Simulation summary

1. BeCo2O4 (space group Fd-3m): r2SCAN+U maximum phonon frequency ω_max at the Gamma point (no NAC) 719 1/cm, position of the strongest IR band 633 1/cm, relative contribution of the strongest band to the total infrared intensity 58 %, IR intensity of the strongest mode 2545 km/mol per formula unit, summed intensity of all IR-active modes per unit volume 78.19 km/mol per Å³
2. RbSnBr₃ (space group Pmc2₁): r2SCAN+rVV10 me* 0.24 m₀
3. Sr₅Cu₆ThO₁₂ (space group P4/mmm): r2SCAN+rVV10 largest site-resolved magnetic moment 0.50 μ_B, saturation magnetization 0.00 T, energy by which FM order is favored over the best competing order -63 meV per magnetic atom
4. RbThAu4 (space group P6/mmm): r2SCAN meta-GGA net magnetic moment μ 0.00 μB/atom
5. CaMg₂Hg (space group Cmcm): r2SCAN meta-GGA solar-weighted absorptance of a planar surface 29 %, localized surface plasmon resonance quality factor −ε1/ε2 at 350 nm 1.28, optical reflectance for 350 nm light 62 %, light transmittance τv of a layer of thickness 10 nm under daylight illumination 24 %, reflectivity difference ΔR between polarisations at λ = 350 nm 14 points, intermediate-to-maximum principal plasma frequency ratio 0.95
6. Gd2NF3 (space group P-4m2): r2SCAN meta-GGA calculated minimum direct band gap 2.78 eV
7. CoCuBe₂ (space group I4/mmm): DFT (PBEsol) average volume per atom 8.8 Å³/atom
8. Na2InAlS4 (space group I-4): r2SCAN+rVV10 maximum thickness-extensional electromechanical coupling k_t² 7.7 %, largest e33 over all crystal orientations 0.57 C/m², largest transverse piezoelectric stress coefficient e31,f of a film clamped in plane 1.30 C/m², (e31,f²/ε)_max 19.3 GPa, hydrostatic charge constant (dh) 0.0 pC/N, max. thickness-shear k² 37.4 %